First-principles data

Formula & System & Functional & Remark & Result \\
\hline
Ru/Si-terminated CsCl-type RuSi(110) with one Ru atom replaced by C at a depth of 4.2 Å & relaxed C position: off-site & RPBE on rescaled rev-vdW-DF2 geometries & the same calculation in rev-vdW-DF2 missed its lab check on pure metals & ΔE for host + CH$_4$(g) → host with C in place of one Ru + 2 H$_2$(g) + Ru(s) 5.31 eV \\
bare CoSi$_2$(111) slab whose topmost trilayer is Si–Co–Si & reacted SiCl4 (split into Cl2Si (on Co) and 2 × Cl (on Co and Si)), coverage 0.91 × 10¹⁴ cm⁻² & r2SCAN on r2SCAN+rVV10 geometries & other products may be lower & work function of the adsorbate-covered surface 5.09 eV \\
gas-phase dissociative electron attachment e⁻ + HSCH2CH2SH → CH2CH2SH⁻ (as loosely held pieces) + SH & parent molecule: 1,2-ethanedithiol & CCSD(T)//ωB97X-D3(BJ) & not checked against measurements & 0 K thermochemical threshold energy 1.00 eV \\
adsorbed BF$_3$ on clean TiN(100) & adsorbed without dissociation, 0.86/nm² & r2SCAN+rVV10 in VASP & this method missed its lab check & adsorption energy E$_{ads}$ (negative = exothermic) -1.94 eV \\
amorphous 5:1:6 indium-gallium-zinc oxide & Zn atom (bonded to 4 O; 3.56 Å from the defect) at an O vacancy holding one H (charge +1; as H on metal; the missing O was bonded to 1 In, 1 Ga and 2 Zn; nearest metals Zn at 1.9 Å, In at 2.0 Å, Ga at 2.9 Å, Zn at 3.5 Å and Zn at 3.6 Å) & LAK on r2SCAN geometries & such values missed their lab check; a learned potential made the glass; includes a lasting rearrangement of the glass & ⁶⁷Zn quadrupolar coupling constant C_Q 34.7 MHz \\
gas-phase electron-impact dissociative ionization SnH$_3$Cl + e⁻ → Cl⁺ + SnH$_3$ + 2e⁻ & - & CCSD(T)//ωB97X-D3(BJ) & not checked against measurements & 0 K thermochemical threshold energy 16.84 eV \\
wurtzite AlN with Sc on 27.1% of the cation sites & (0001) film at 0% biaxial strain, one quasi-random Al35Sc13N48 cell, lowest unconstrained path found for polarization reversal in 48 formula units & PBEsol & not checked against measurements & energy barrier to polarisation reversal, ΔE$_b$ 71.8 meV per formula unit \\
isolated neutral Ar–In atom pair & spin treatment: unrestricted, state: lowest found & scalar-relativistic r2SCAN & - & N$_α$ − N$_β$ at R = 2 Å 1; N$_α$ − N$_β$ at R = 2.2 Å 1; N$_α$ − N$_β$ at R = 2.4 Å 1; N$_α$ − N$_β$ at R = 2.6 Å 1; N$_α$ − N$_β$ at R = 2.8 Å 1; N$_α$ − N$_β$ at R = 3 Å 1 \\